{"formula": "SrAlSn", "sg": "P-6m2, No. 187", "xc": "r2SCAN", "nearest neighbours (Al–Sn) [Å]": 2.64, "nearest neighbours (Sr–Al) [Å]": 3.28, "nearest neighbours (Sr–Sn) [Å]": 3.45}
{"formula": "Ag6MgBr8", "sg": "Fm-3m, No. 225", "xc": "r²SCAN+rVV10", "nearest neighbours (Mg–Br) [Å]": 2.71, "nearest neighbours (Ag–Br) [Å]": 2.86}
{"formula": "C10H8O5", "sg": "P-1, No. 2", "xc": "r²SCAN+rVV10", "nearest neighbours (H–O) [Å]": 0.97, "nearest neighbours (C–H) [Å]": 1.06, "nearest neighbours (C–C) [Å]": 1.21, "nearest neighbours (C–O) [Å]": 1.23}
{"formula": "Zr2TaZn", "sg": "Pmmm", "xc": "r2SCAN", "nearest neighbours (Zr–Zn) [Å]": 2.93, "nearest neighbours (Zr–Ta) [Å]": 2.98}
{"formula": "TaNi14Sn", "sg": "P4/mmm, No. 123", "xc": "r2SCAN", "nearest neighbours (Ni–Ni) [Å]": 2.44, "nearest neighbours (Ni–Sn) [Å]": 2.54, "nearest neighbours (Ta–Ni) [Å]": 2.54}
{"formula": "SrY6Te8", "sg": "Fm-3m", "xc": "r²SCAN+rVV10", "nearest neighbours (Y–Te) [Å]": 3.08, "nearest neighbours (Sr–Te) [Å]": 3.23}
{"formula": "Ba2Au3As", "sg": "Fmmm, No. 69", "xc": "r2SCAN", "nearest neighbours (Au–As) [Å]": 2.63, "nearest neighbours (Ba–Au) [Å]": 3.47}
{"formula": "Mg5ZnIn4", "sg": "P4/mmm, No. 123", "xc": "r2SCAN", "nearest neighbours (Mg–Zn) [Å]": 2.85, "nearest neighbours (Mg–In) [Å]": 3.16}
{"formula": "CaSnN2", "sg": "Pna21", "xc": "r2SCAN", "nearest neighbours (Sn–N) [Å]": 2.05, "nearest neighbours (Ca–N) [Å]": 2.35}
{"formula": "Zr5Fe4Zn", "sg": "P4/mmm, No. 123", "xc": "r2SCAN", "nearest neighbours (Zr–Fe) [Å]": 2.74, "nearest neighbours (Zr–Zn) [Å]": 2.88}
{"formula": "Ba4Al3Si5", "sg": "P-6m2, No. 187", "xc": "r2SCAN", "nearest neighbours (Al–Si) [Å]": 2.47, "nearest neighbours (Si–Si) [Å]": 2.47, "nearest neighbours (Ba–Si) [Å]": 3.48, "nearest neighbours (Ba–Al) [Å]": 3.58}
{"formula": "CsRb2NpCl8", "sg": "P2/m, No. 10", "xc": "r²SCAN+rVV10", "nearest neighbours (Np–Cl) [Å]": 2.57, "nearest neighbours (Cl–Cl) [Å]": 2.97, "nearest neighbours (Rb–Cl) [Å]": 3.19, "nearest neighbours (Cs–Cl) [Å]": 3.41}